First-principles data

Compound; Space group; Case; Method; Remark; Result
β-gallium sesquioxide; C2/m; S(O) defect, on the O site with 3 Ga neighbours at a mean 1.91 Å, net spin 0 μB at charge +2 and 1 μB at charge +1; DFT-r2SCAN; "one charge is never the lowest (negative U); one vibration describes it poorly; the host also self-traps holes; such barriers missed their lab check, and real ones can be far lower"; classical barrier to hole trapping by the defect in charge state +1, from configuration-coordinate curves 0.41 eV
monoclinic hafnium(IV) oxide; P21/c; Si(Hf)–C(O) center, on the O site with 4 Hf neighbours at a mean 2.20 Å, net spin 1 μB at charge +1 and 0 μB at charge 0; DFT-HSE06; "it has rearranged away from the named sites; one charge is never the lowest (negative U); the host also self-traps holes; such barriers missed their lab check, and real ones can be far lower"; "classical barrier to hole trapping by the defect in charge state 0, from configuration-coordinate curves 1.16 eV; Marcus activation energy for hole capture by the defect in charge state 0 1.19 eV"